Calculated properties

Within LC-ωPBE-D3(BJ)/SMD//B3LYP-D4, Sc silicate Sc-O scission by H2O2(aq) (cluster model Sc(OH)2(H2O)-OSi(OH)3, no O-O scission) (3 further explicit waters, etchant at 1 mol/L, a path on which the metal first binds the new group) (remark: this method missed its lab check; includes the metal's uptake of water; the metal may hold too few waters; forms with a further bridge, which can be much lower, were left out) is found to have a Gibbs energy of the third intermediate relative to the separated reactants (with the bond whole and a new group other than water on the metal, 25 °C) of -16.1 kJ/mol, a Gibbs energy of the fourth transition state relative to the separated reactants (Sc-O breaks, 25 °C) of -4.2 kJ/mol and a Gibbs energy of the product complex relative to the separated reactants (25 °C) of -29.5 kJ/mol.